{"compound": "a-InGaZnO₄ (cooling rate 270 K/ps)", "system": "11 O atoms (those within 4 Å of the defect) at an O vacancy (charge 0; the missing O was bonded to 2 Ga and 1 Zn; nearest metals Zn at 1.6 Å, Ga at 1.8 Å, Ga at 1.8 Å, Zn at 3.2 Å and In at 3.4 Å)", "method": "DFT (r2SCAN)", "remark": "not checked against measurements; a learned potential made the glass", "mean O 1s ΔBE (initial state, same atoms, defective minus defect-free) [eV]": 0.15}